transition-state theory on rev-vdW-DF2//r²SCAN+rVV10 predicts that dimethylbis(methylcyclopentadienyl)hafnium adsorbed on methylated amorphous SiO2 (a model of SiOCH), with 2.8 Si-CH3 and 1.4 OH per nm² (1.45 nm² cell, gas at 10 Pa) (remark: not checked against measurements; one patch of a glass that a learned potential made; the slab may have a lower form) has a log10 θ_eq of the intact molecule at 250 °C, neglecting reactions of -7.6.